compound	space group	case	theory	result
hexagonal Zr2GaN	#194	element: Ga	a learned potential, harmonic, on a structure that the potential relaxed and DFT didn't	MLIP-predicted lowest ω_opt(Γ) (< 0 if imaginary) 79 cm⁻¹; maximum phonon frequency at Γ from a machine-learned interatomic potential (no NAC) 540 cm⁻¹; lowest phonon frequency at cell-doubling wavevectors from a machine-learning potential (negative if imaginary) 48 cm⁻¹; MLIP minimum phonon frequency ω_min (negative if imaginary, otherwise 0) 0 cm⁻¹; maximum phonon frequency (machine-learning potential) 547 cm⁻¹; average phonon frequency from a machine-learning interatomic potential 260 cm⁻¹
orthorhombic RhGa6	#68	-	GGA-PBEsol	mean atomic volume 16.5 Å3/atom
orthorhombic Nb3W	#71	-	r²SCAN	mean atomic volume 17.4 Å3/atom
monoclinic BaAl2Sb4 (40-1)	#12	-	r2SCAN+rVV10	surface energy γ 0.36 J/m^2